Calculated properties

Compound; System; Method; Remark; Result
InGaZnO4 in non-crystalline form; reaction Ga-O + HBr → Ga-Br + H-O of one molecule with one Ga-O bond, reaction at Ga in 4-fold O coordination, cleaving a representative 1.84 Å bond to O that is linked to 2 Ga and 1 Zn at 115° and 122° to the cleaved bond; r²SCAN+rVV10; "this method missed its lab check on reaction energies; a learned potential made the glass; other bonds change too; the search is unsure in glasses with a metal; the molecule splits at another bond first; the attacked bond doesn't fully break"; "reaction free energy (25 °C, 1 bar of each gas) 2.27 eV; reaction free energy (400 °C, 1 bar of each gas) 2.92 eV; reaction free energy (900 °C, 1 bar of each gas) 3.77 eV"
AbC/CbA-stacked SnSSe over PtSe2 (Se, Sn and S planes from the bottom up); atomic planes listed from the bottom, A/B/C for anions, layers strained to share one in-plane unit cell; HSE06-D3(BJ) on r²SCAN+rVV10 geometries; not checked against measurements; potential step (top vacuum minus bottom vacuum) -282.2 mV
hexafluoroacetylacetone (enol) adsorbed on fluorinated bixbyite In2O3(111), with 3.4 bridging F per nm²; coverage 0.56 per nm², reacted: split into C5HO2F6 (on In) and H (on O), 1 O-H bond opened; rev-vdW-DF2//r²SCAN+rVV10; "not checked against measurements; other products may be lower"; adsorption energy of the reacted state relative to the gas-phase molecule (negative if exothermic) -1.37 eV
one argon atom introduced into the amorphous WSi2 structure; in one cell, at the highest saddle of the easiest endless path, with nearby atoms W 2.59, Si 2.61, Si 2.62, Si 2.65, Si 2.70, W 3.21, W 3.32 Å away, without zero-point energy; PBEsol on rescaled r²SCAN geometries; "not checked against measurements; a site's energy may be too low, if the glass itself settled; a most stable site has a host atom moved to another place, and a lower one may have been missed; for H in metallic glasses such barriers are mostly above the measured ones; a learned potential made the glass"; E_a,diff 4.98 eV
amorphous In-Ga-Zn oxide (In:Ga:Zn = 3:2:1); In atom (bonded to 6 O at 2.07 to 2.48 Å), defect-free, quenched sample 5; r²SCAN with semicore states; "such values missed their lab check, which had only other elements; a learned potential made the glass"; ¹¹⁵In C_Q 300 MHz
•Ga≡N3 defect near the interface of SiO2 on polar-face Al0.25Ga0.75N; 0.6 Å into the Al0.25Ga0.75N from interface 1, the metal face, (0001), of Al0.25Ga0.75N against SiO2, total charge 0, reaction: Ga-H + H′2 → Ga-H′ + HH′; r²SCAN + transition-state theory with a kT/h prefactor; "one path at one site in one model; more than one step, with one saddle converged; not checked against measurements"; "log10(k_f/s⁻¹) with zero-point energy correction at 125 °C 6.5; log10(k_f/s⁻¹) with zero-point energy correction at 400 °C 9.4; log10 k_−1 (k_−1 in s⁻¹, reverse step, ZPE-corrected) at 125 °C 6.5; log10 k_−1 (k_−1 in s⁻¹, reverse step, ZPE-corrected) at 400 °C 9.4"
single osmium atom on the (111) face of gold; -; transition-state theory on PBEsol with r²SCAN+rVV10's prefactor; "the same calculation in r2SCAN+rVV10 missed its lab check on barriers; only a scale, as the barrier is under 3 kT"; "jump rate per path along the easiest diffusion direction at 250 °C 1.7e+11 s⁻¹; jump rate per path along the easiest diffusion direction at 400 °C 3e+11 s⁻¹"
Si on Ge's site in free-standing monolayer GeS (puckered); -; r²SCAN+rVV10; not checked against measurements; formation energy when neutral (from diamond-structure Si and diamond-structure Ge) 0.30 eV
interstitial O near the interface of amorphous SiO2 on amorphous InGaZnO4 (model 2); 0.4 Å into the amorphous SiO2 from interface 2, bonded to 2 O at charge +2, bonded to 1 Si + 2 Zn at charge -2; HSE06; "one site in one model; includes a wider rearrangement of the stack; this method missed its lab check; includes rebonding"; configuration coordinate displacement ΔQ for the 0/-1 transition 19.6 amu^½ Å
α-cristobalite SiO2(101) with 4.9 single silanols per nm²; "band of the antisymmetric Ti-Cl stretch of Cl bonded to Ti (mixed with the bend of OH bonded to Hf and Ti; skeletal bend at Ti bonded to three Cl and two O; the lower in wavenumber of 2 such; one mode per cell) at the reacting site after the step Hf-O-H* + TiCl4 → Hf-O-TiCl3* + HCl (earlier: HfCl4 binds at O-H and loses Cl as HCl, then H2O replaces the grafted group's Cl with OH, releasing HCl (three times)), 1.6 nm² cell"; rev-vdW-DF2; "not checked against measurements; the product may have lower forms"; IR intensity per cell with the field normal to the surface 7.8 km/mol
a Si vacancy with added 2 H near the interface of Si2N2O on Si(001); 3.5 Å into the Si from interface 1; TASK; "one site in one model; one charge is only metastable; an unsure charge correction; a broken-symmetry spin state; the same calculation in HSE06 missed its lab check"; Fermi energy relative to the Si VBM at which charge states +2 and +1 are equally stable -0.09 eV
CH3 adsorbed on Rh(111) precovered with 11.9 F per nm²; 1.01 nm² cell; rev-vdW-DF2; this method missed its lab check on clean surfaces; "E_ads (negative if bound) -1.86 eV; ΔE_ads relative to the clean surface (positive = weaker adsorption) 0.27 eV"
P substituting for Ti at the coincidence interface of C54 TiSi2(001) with Ru(0001); one solute atom per 0.79 nm², matched at 1:3 surface cells, rotated by 29.9°, Ru strained by 2% and 1.4%, with a the shortest axis and c the longest; r2SCAN; "this method missed its lab check; an idealized interface, with no sites tried inside the Ru; the conductor would break within itself first"; "Rice-Wang embrittlement energy per solute atom, signed negative for embrittlers and positive for cohesion enhancers, solute ending up on the Ru fracture surface -3.36 eV; areal change in interface separation energy caused by the solute, solute left on the Ru surface -0.68 J m⁻²"
rhombohedral perovskite lanthanum aluminium oxide; N_O–Ca_La complex, q = +2; r2SCAN; such values missed their lab check, which had only other elements; "initial-state chemical shift of the aluminum 2p binding energy for one atom 2.6 Å from the centre of the defect, referenced to the perfect lattice 0.21 eV; initial-state chemical shift of the aluminum 2p binding energy for one atom 2.8 Å from the centre of the defect, referenced to the perfect lattice 0.27 eV"
Mn_3 cluster on the clean NiAl(110) surface; lowest-energy geometry found, no chemical reaction with the support; RPBE; the same calculation in r2SCAN+rVV10 missed its lab check; "−E_form per atom of the adsorbed cluster, relative to isolated adatoms (positive = stable) 0.10 eV; detachment energy of one atom to an isolated adatom 0.27 eV; mean adsorption energy per atom relative to free atoms (positive = exothermic) 2.42 eV"
P-3m1 hexagonal La2O3 (0001) film, free-standing, 4 cation layers; 3 NH3 adsorbed per side per 53 Å², (2×2) surface unit cell, indices of the 3.9 × 3.9 × 6.1 Å bulk cell; r²SCAN+rVV10; not checked against measurements; "in-plane surface stress τ in the direction of the 7.86 Å cell vector (positive in tension) 1.71 N/m; in-plane surface stress normal to the 7.86 Å lattice vector (positive = tensile) 1.71 N/m; surface shear stress magnitude along the 7.86 Å cell vector 0.00 N/m"